A Ga atom (bonded to 5 O; 3.21 Å from the defect) at interstitial H (charge +1; as a hydroxyl; nearest metals Ga at 2.5 Å, In at 2.7 Å, Ga at 2.8 Å, Zn at 2.8 Å and In at 2.9 Å) in amorphous In-Ga-Zn oxide (In:Ga:Zn = 2:2:1) was studied in r²SCAN (remark: not checked against measurements; a learned potential made the glass; without the cell's charged background, about 0.2 eV higher per unit of positive charge; with the core hole its sign may differ), where its Ga 1s BE shift (initial state only) vs. mean Ga BE of the defect-free film equals -0.28 eV and its initial-state gallium 1s core-electron binding energy minus that of the same atom without the defect equals 0.11 eV.

Within DD-r2SCAN, interstitial Si adjacent to B on a lattice site (Si_i–B_Si) in diamond cubic Si (space group Fd-3m, cubic) (energetically preferred configuration in each charge state) is found to have a transition level ε(-/+) measured from the VBM of 0.84 eV, a pressure dependence of the (+1/-1) level above E_V, d(E_T − E_V)/dP of 14 meV/GPa and a pressure coefficient of E_C − ε(+1/-1) of -31 meV/GPa.

an O vacancy in amorphous In-Zn oxide (In:Zn = 2:1) (168-atom sample no. 3, Fermi level at the conduction band minimum, against ½O2) was studied in HSE (remark: a learned potential made the glass; not checked against measurements), where its defect formation energy at the lowest-energy site, q = 0 equals 2.05 eV.

Within r²SCAN, an O atom (bonded to 2 In and 2 Zn; 3.81 Å from the defect) at an O vacancy holding one H (charge -1; as H on metal; the missing O was bonded to 2 In and 1 Zn; nearest metals In at 1.9 Å, Zn at 2.1 Å, In at 2.2 Å, In at 3.2 Å and Zn at 3.6 Å) in amorphous In-Zn oxide (In:Zn = 1:1) (remark: such values missed their lab check; a learned potential made the glass; the structure isn't a minimum in HSE06; it may ionize in a larger cell; metals trap two of the electrons, and in HSE06 such forms are almost never as stable as charge +1) is found to have an oxygen-17 quadrupolar coupling C_Q of -1.52 MHz and an asymmetry parameter η of the electric field gradient tensor of 0.67.

Within a collision-limit estimate on ωB97M-V//PBE0-D3(BJ), the gas-phase reaction InCl3(AsH3) → InCl3 + AsH3 (remark: not checked against measurements) is found to have a common logarithm of an upper bound on the high-pressure-limit rate constant in s⁻¹ at 200 °C of 10.8, a common logarithm of an upper bound on the high-pressure-limit rate constant in s⁻¹ at 300 °C of 11.9 and a common logarithm of an upper bound on the high-pressure-limit rate constant in s⁻¹ at 400 °C of 12.6.

the gas-phase dissociative electron attachment e⁻ + SbH2(NCO) → SbH2⁻ + NCO was studied in CCSD(T)//ωB97X-D3(BJ) (remark: not checked against measurements), where its thermochemical reaction threshold ΔE(0 K) equals 1.87 eV.

an extra Sb atom in amorphous Ta2N (relaxed from the largest voids, mean over sites) was studied in RPBE on r2SCAN geometries (remark: the same calculation in r2SCAN missed its lab check; a learned potential made the glass; other atoms move most in some hops; the glass settled further at some sites; some hops don't start from their lowest state; single hops understate the barrier to diffusion), where its min E_m (single hop) equals 1.96 eV and its solution energy at the saddle point of the lowest-barrier hop, relative to bulk Sb equals 2.50 eV.

Within r2SCAN+rVV10, AlMe3 adsorbed on fluorinated anatase TiO2(001), with 4.7 terminal F per nm² (coverage 0.78 per nm², intact) (remark: the real surface's reconstruction is left out; at best metastable, as a reacted form is lower in r2SCAN+rVV10) is found to have a shortest interfacial C-Ti bond, adsorbate C to substrate Ti of 2.29 Å, a shortest interfacial Al-O bond, adsorbate Al to substrate O of 1.86 Å and a largest Al-C bond length change upon adsorption of 0.140 Å.